Simulation summary

[DFT (PBEsol)] Al6AgRhRu2 (Amm2, no. 38): volume per atom = 14.0 Å^3/atom
[rev-vdW-DF2] Al2CF2 (R-3m, no. 166): volume per atom = 10.7 Å^3/atom
[SevenNet-0 (machine-learned potential)] CuSnO3 (R-3): volume per atom = 11.7 Å^3/atom
[PET-MAD-S 1.6 (machine-learned potential)] HfV3O6 (R-3), -1.6% biaxial strain in the (0001) plane: volume per atom = 11.8 Å^3/atom